DFT results

Compound & Symmetry & Case & Theory & Remark & Result \\
\hline
gas-phase reaction NbO(OMe)3 → NbO(OMe)2 + OMe & - & - & a collision-limit estimate on ωB97M(2)//PBE0-D3(BJ) & not checked against measurements & log10 of an upper bound on the high-pressure rate constant in s⁻¹ (200 °C) -30.0; log10 of an upper bound on the high-pressure rate constant in s⁻¹ (300 °C) -21.3; log10 of an upper bound on the high-pressure rate constant in s⁻¹ (400 °C) -15.2 \\
P substituting for Si at the coincidence interface of Si-terminated CoSi2(111) with Ti(0001) & - & one solute atom per 0.86 nm², matched at 7:12 surface cells, rotated by 10.9°, Ti strained by -2.2% and -2.2% & GGA-PBEsol & the same calculation in r2SCAN missed its lab check; an idealized interface, with no sites tried inside the Ti; the partner has distorted; the fracture surfaces are metastable; the interface was relaxed in a higher electronic state; the conductor would break within itself first & Rice-Wang change in the work of separation per solute atom (negative if embrittling) (solute on the CoSi2 fracture surface) -0.09 eV \\
bare C54-TiSi2(001) & - & reaction MoO2Br2 → MoO2* + Br* + Br* (in which further bonds part too), 1.57 nm² cell, gas at 10 Pa & transition-state theory on r²SCAN+rVV10 & this method missed its lab check on sticking probabilities; a lower path may exist; its electronic state is in doubt; other bonds change too; the slab has a lower form & log10 of the reverse rate constant in s⁻¹ (250 °C) 6.2; log10 of the reaction probability per collision (250 °C) 0.0 \\
gas-phase negative ion formation via e⁻ + PtF2 → PtF⁻ + F & - & - & B2GP-PLYP-D3(BJ)//ωB97X-D3(BJ) & not checked against measurements & thermochemical threshold energy at 0 K 2.07 eV \\
zinc-blende BP & - & chromium incorporated on the boron sublattice (CrB), defect charge +1, spin moment 2 μ_B, concentration 1·10²⁰ cm⁻³, neglecting scattering by free electrons and holes & PBEsol (partly with r²SCAN force constants) + T-matrix and Boltzmann transport & the same calculation in r2SCAN missed its lab check on dopants that give free carriers; leaves out scattering by the defect's spin or reorientation; from a small supercell, whose images affect the defect strongly & lattice thermal conductivity at 200 K 230 W/(m K); lattice thermal conductivity at 400 K 113 W/(m K); lattice thermal conductivity at 600 K 81.8 W/(m K) \\
freestanding Hf0.5Zr0.5O2 membrane with (001) faces and 6 cation layers, derived from the polar oIII polymorph (Pca2_1) & - & polarization along the c axis, alternating Hf/Zr layers, OH⁻ added to the positive side and H⁺ to the negative side, 1 of each per 26 Å² surface cell & r²SCAN+rVV10 & not checked against measurements & mean bond length of O bound to 2 cations (at the polarization's positive face) 2.00 Å; mean Bader charge of O bound to 2 cations (at the polarization's positive face) -1.29 e; mean bond length of O bound to 4 cations (at the polarization's positive face) 2.21 Å; mean Bader charge of O bound to 4 cations (at the polarization's positive face) -1.36 e; mean bond length of OH bound to 2 cations (at the polarization's positive face) 2.24 Å; mean Bader charge of OH bound to 2 cations (at the polarization's positive face) -0.71 e \\
α-quartz SiO2 & - & iridium incorporated on the silicon sublattice (IrSi), lowest formation energy configuration for each q & HSE & not checked against measurements & relaxation volume (charge +1, Fermi level at the valence band top) -1.3 Å³; relaxation volume (charge +1, Fermi level at the conduction band bottom) 15.5 Å³; slope of the formation energy with tensile biaxial strain in the (001) plane (charge +1, Fermi level at the valence band top) 33 meV/%; slope of the formation energy with tensile strain under uniaxial stress along [100] (charge +1, Fermi level at the valence band top, minimum over orientations) -2 meV/%; slope of the formation energy with tensile strain under uniaxial stress along [100] (charge +1, Fermi level at the valence band top, maximum over orientations) 50 meV/% \\
first intermediate in the aqueous cleavage of the In-O bond of In(OH)2(H2O)-OZn(OH)(H2O)2 (a cluster model of an oxide of In, Ga, Zn or Sn, such as IGZO or ITO) by HCl & - & 3 further explicit waters, etchant at 1 mol/L, its parts already together, a path on which the metal first binds the new group; at this point: with the bond whole and a new group other than water on the metal & B3LYP-D4/C-PCM & - & In-O distance (bond to the leaving group) 2.136 Å; In-Cl distance (new bond) 2.439 Å; angle between the new bond and the bond to the leaving group 111 degrees \\
amorphous HfO2 with 6.7 OH per nm² & - & reaction [C4H4N]* + HfCp(NMe2)3 → NMe2* + [C4H4N]Hf(C5H5)(NMe2)2 (HfCp(NMe2)3 = (cyclopentadienyl)tris(dimethylamido)hafnium) at a full inhibitor layer of pyrrole (bound by pyrrole + OH* → C4H4N* + H2O; 3.3 per nm²), less one molecule per cell,, 1.19 nm² cell, gas at 10 Pa & transition-state theory on rev-vdW-DF2//r²SCAN+rVV10 & not checked against measurements; one patch of a glass that a learned potential made; with estimated vibrations & Arrhenius activation energy of desorption of the gaseous product (250 °C) 0.99 eV; log10 of the rate constant of desorption of the gaseous product in s⁻¹ (250 °C) 10.8 \\
As substituting for Si at the coincidence interface of C54 TiSi2(001) with two sheets of graphene & - & one solute atom per 0.59 nm², matched at 1:4 surface cells, rotated by 0.1°, graphene strained by -2.8% and -3.4%, with a the shortest axis and c the longest & rev-vdW-DF2 & not checked against measurements; an idealized interface, with no sites tried inside the graphene & segregation energy from a substitutional site in bulk TiSi2 (negative if bound) (most stable site) -0.80 eV \\
α-Al2O3 & - & carbon incorporated on the aluminum sublattice (CAl), charge +3, C1 but nearly C3 symmetry, local vibrational mode: the 3rd highest of 3, mostly of atoms other than the defect's C & r²SCAN & - & share of the mode's kinetic energy (on an O 1.30 Å from the defect's C, the highest in share of 3 such) 0.34; share of the mode's kinetic energy (on an O 1.30 Å from the defect's C, the 2nd highest in share of 3 such) 0.33; share of the mode's kinetic energy (on an O 1.30 Å from the defect's C, the 3rd highest in share of 3 such) 0.33 \\
rutile TiO2 & P42/mnm & interstitial H next to interstitial H, charge +2, C1 symmetry, atom: one of the defect's two H, with 1 O as neighbours & r²SCAN & the perfect host has unstable modes in r2SCAN & distance H···O (to the nearest acceptor that the O-H faces) 2.02 Å; distance O···O (to the nearest acceptor that the O-H faces) 2.99 Å; angle O-H···O (to the nearest acceptor that the O-H faces) 172 degrees \\
polar orthorhombic (Pca21) HfO2 with Sc on 6.25% of the cation sites and W on 3.12% of the cation sites & - & stress-free, Hf29Sc2WO64 SQS supercell, one configuration & r²SCAN+rVV10 & - & effective coordination number of Sc 6.5; mean bond length of Sc 2.149 Å; effective coordination number of Hf 6.7; mean bond length of Hf 2.129 Å; effective coordination number of W 6.3; mean bond length of W 1.968 Å \\
interstitial hydrogen close to the interface between Al2O3 and GaN(0001) & - & 2.5 Å into GaN, measured from its Ga-face (0001) junction with Al2O3 (interface 1), N coordination 1 at defect charge +1, Ga coordination 2 at defect charge -1 & HSE & one site in one model & net spin moment (charge state 0) 1 μB; intrinsic atomic orbital (IAO) charge of the H atom (charge state 0) 0.05 e; largest Hirshfeld spin of one atom, on H (charge state 0) 0.36 μB \\
bare Ni(111) substrate & - & ordered monolayer of the thiol C4H10S (R-SH → RS* + ½ H2, R = butyl), 4.81 molecules/nm², 1 per cell & BEEF-vdW on rev-vdW-DF2 geometries & not checked against measurements; uncertain by about 0.2 μB & change in the ferromagnetic slab's spin moment on coating -0.4 μB per molecule \\
β-phase Si3N4 (0001) surface with areal densities of 6.0 NH2/nm² and 6.0 NH/nm² & - & band of the wag of NH2 bonded to Hf and Si (mixed with the twist of NH2 bonded to Hf and Si; the higher in wavenumber of 2 such; one mode per cell) at the reacting site after the step N-HfCl3* + NH3 → N-HfCl2(NH2)* + HCl (earlier: HfCl4 binds at N-H and loses Cl as HCl), 1.5 nm² surface cell & GGA-PBEsol & not checked against measurements; the product may have lower forms; rough, from few k-points & infrared intensity (per cell, summed over both in-plane directions) 310 km/mol \\